DFT results

When NiTeSe (P3m1) is calculated with GGA-PBEsol, the resistivity at 300 K is 20.7 μΩ cm.
When ZrNi6Si4 (P-6m2) is calculated with GGA-PBEsol, the energy of formation is -0.75 eV per atom.